Computed values

Within GGA-PBE, CsGeF5 [P-62c] is found to have a formation energy per atom of -2.63 eV atom⁻¹.

Within r2SCAN+U, Cs2CrF4 [Immm] is found to have a formation energy per atom of -2.88 eV atom⁻¹.

TiMnCo$_{2}$Sb$_{2}$ [I$\bar{4}$2d] was studied in GGA-PBE, where its formation energy per atom equals -0.33 eV atom⁻¹.

Ti9N [P63/mmc] was studied in r²SCAN, where its formation energy per atom equals -0.40 eV atom⁻¹.